rev-vdW-DF2 predicts that the reaction Ir(EtCp)(chd)* → Ir(EtCp)* + chd* on Ir(111) precovered with 5.6 CO per nm² (1.61 nm² cell, chd: 1,3-cyclohexadiene) (remark: the barrier may be too high, as the path starts above the reactants' lowest state; DFT didn't follow the whole path) has a d(Ir–C) at the transition state for the bond being cleaved of 2.12 Å, a rigid-slab imaginary frequency at the first-order saddle point, given as a positive number of 109 cm-1, a total net Bader charge of the adsorbed species in the TS geometry of 0.87 e and a ZPE correction to the forward barrier of -0.02 eV.